According to LAK, Cd2SrWO6 (space group C2/m) has a computed electronic band gap of 2.61 eV.

According to PBEsol, Al4Si (space group I4/m, tetragonal) has a computed electronic band gap of 0.00 eV.

According to PBEsol+DMFT, Ni4PdW (space group F-43m, cubic) has a computed electronic band gap of 0.00 eV.

According to HSE06, γ-CuTi (space group P4/nmm, tetragonal) ((110) biaxial strain, ε = +3%) has a computed electronic band gap of 0.00 eV.

According to HSE06, Au2Pd (space group I4/mmm) has a computed electronic band gap of 0.00 eV.

At the DD-RSH-CAM level, Y2TiMoO8 (space group I-4) shows a computed electronic band gap of 5.10 eV.

At the r2SCAN level, Co2Ge2STe3 (space group R3m, rhombohedral) shows a computed electronic band gap of 0.00 eV.

According to HSE06, GaVO4 (gallium orthovanadate) (space group I41/amd, tetragonal) (external pressure of 6 GPa) has a computed electronic band gap of 4.15 eV.

According to r2SCAN, Cd2AgBO4 (space group I-42m, tetragonal) has a computed electronic band gap of 0.32 eV.

At the HSE12s level, Fe3Al (triiron aluminide) (space group Fm-3m, cubic) shows a computed electronic band gap of 0.00 eV. In the lab, it shows a band gap of 0 eV (metallic, no gap).

At the PBEsol level, Rb4H4TeSSe2 (space group Cm, monoclinic) shows a computed electronic band gap of 2.55 eV.

According to LDA, Ti2Zr3Mg (space group P4/mmm, tetragonal) has a computed electronic band gap of 0.00 eV.